Simulation summary

We ran r²SCAN on La<sub>4</sub>RhSb (C2/c) and found that its electronic density of states N(E<sub>F</sub>) with SO coupling is 0.72 per eV per atom.
When LaPtSn2 (P21/m) is calculated with r²SCAN, the electronic density of states N(E<sub>F</sub>) with SO coupling is 0.36 per eV per atom.
We ran r²SCAN on PdCu4Au (F-43m) and found that its electronic density of states N(E<sub>F</sub>) with SO coupling is 0.49 per eV per atom.
When FePt<sub>8</sub>Zn<sub>2</sub> (C2/m) is calculated with r²SCAN, the electronic density of states N(E<sub>F</sub>) with SO coupling is 0.76 per eV per atom and the cohesive energy E<sub>c</sub> including the spin-orbit interaction is 4.73 eV per atom.
When Ta<sub>6</sub>GaSb (Pm-3) is calculated with r²SCAN, the electronic density of states N(E<sub>F</sub>) with SO coupling is 1.29 per eV per atom.
We ran r²SCAN on TaCo<sub>9</sub>Al<sub>2</sub> (P4/mmm) and found that its electronic density of states N(E<sub>F</sub>) with SO coupling is 0.59 per eV per atom and its cohesive energy E<sub>c</sub> including the spin-orbit interaction is 4.87 eV per atom.
We ran r²SCAN+rVV10 on Ag<sub>3</sub>Au<sub>2</sub>Br<sub>8</sub> (P-1) and found that its electronic density of states N(E<sub>F</sub>) with SO coupling is 0.28 per eV per atom.
We ran r²SCAN on MgTaIr<sub>2</sub> (Pmmm) and found that its electronic density of states N(E<sub>F</sub>) with SO coupling is 0.48 per eV per atom and its cohesive energy E<sub>c</sub> including the spin-orbit interaction is 6.12 eV per atom.
When La3SnO (Pm-3m) is calculated with r²SCAN+rVV10, the electronic density of states N(E<sub>F</sub>) with SO coupling is 0.90 per eV per atom.
When Hf<sub>3</sub>NiGa<sub>2</sub>Al<sub>3</sub> (P-62m) is calculated with r²SCAN, the electronic density of states N(E<sub>F</sub>) with SO coupling is 0.61 per eV per atom.
When CoPt5 (Amm2) is calculated with r²SCAN, the electronic density of states N(E<sub>F</sub>) with SO coupling is 0.88 per eV per atom and the cohesive energy E<sub>c</sub> including the spin-orbit interaction is 5.07 eV per atom.
We ran r²SCAN+rVV10 on Y<sub>8</sub>P<sub>3</sub>Te<sub>4</sub>S (R-3m) and found that its electronic density of states N(E<sub>F</sub>) with SO coupling is 0.32 per eV per atom.
When BaPdPtSn (R3m) is calculated with r²SCAN, the electronic density of states N(E<sub>F</sub>) with SO coupling is 0.57 per eV per atom.
We ran r²SCAN+rVV10 on BaTh2P3 (P6_3/mmc) and found that its electronic density of states N(E<sub>F</sub>) with SO coupling is 0.32 per eV per atom.
When Zr2CoSb (P21/m) is calculated with r²SCAN, the electronic density of states N(E<sub>F</sub>) with SO coupling is 0.59 per eV per atom.
We ran r²SCAN on CuAu<sub>8</sub>Sn<sub>2</sub> (Immm) and found that its electronic density of states N(E<sub>F</sub>) with SO coupling is 0.31 per eV per atom.
We ran r²SCAN on Pd<sub>12</sub>AuB<sub>4</sub> (Im-3) and found that its electronic density of states N(E<sub>F</sub>) with SO coupling is 0.39 per eV per atom.
We ran r²SCAN on HfMn<sub>2</sub>Pd<sub>9</sub> (P4/mmm) and found that its electronic density of states N(E<sub>F</sub>) with SO coupling is 0.58 per eV per atom.
We ran r²SCAN on AuAs2 (C2/c) and found that its electronic density of states N(E<sub>F</sub>) with SO coupling is 0.39 per eV per atom.
We ran r²SCAN on Ba<sub>2</sub>AcPaN<sub>4</sub> (P2/m) and found that its electronic density of states N(E<sub>F</sub>) with SO coupling is 0.07 per eV per atom.
When W<sub>2</sub>Fe<sub>5</sub>SiB<sub>2</sub> (P4/mbm) is calculated with r²SCAN, the electronic density of states N(E<sub>F</sub>) with SO coupling is 0.58 per eV per atom and the cohesive energy E<sub>c</sub> including the spin-orbit interaction is 5.68 eV per atom.
When La<sub>4</sub>BiSb<sub>2</sub>N<sub>2</sub> (C2/m) is calculated with r²SCAN+rVV10, the electronic density of states N(E<sub>F</sub>) with SO coupling is 0.19 per eV per atom.
We ran r²SCAN on Mg<sub>11</sub>Ni<sub>4</sub>Sn<sub>9</sub> (Cmmm) and found that its electronic density of states N(E<sub>F</sub>) with SO coupling is 0.38 per eV per atom.
When VW3Mo2 (Cmmm) is calculated with r²SCAN, the electronic density of states N(E<sub>F</sub>) with SO coupling is 0.45 per eV per atom.